DFT results

We ran HSE06 on r2SCAN+rVV10 geometries on GaN in the flat-layer P6_3/mmc-type hexagonal structure (planarity imposed), with Li on 4.17% and Ta on 4.17% of cation sites (σ = 0, single SQS configuration, Ga44Li2Ta2N48) (remark: this method missed its lab check) and found that its theoretical band gap Eg (counting any defect levels) is 2.6 eV. When an ordered monolayer of the sulfonic acid C18H38O3S (R-SO3H → RSO3* + H*, R = octadecyl, H* on a surface anion) on bare tetragonal SrTiO3(001), TiO2-ended (3.3 molecules per nm², 1 per cell) is calculated with rev-vdW-DF2 (remark: this kind of calculation missed its lab check; such changes were mostly too negative), the work function change upon coating (vacuum level shift, no band bending) is -1.17 eV.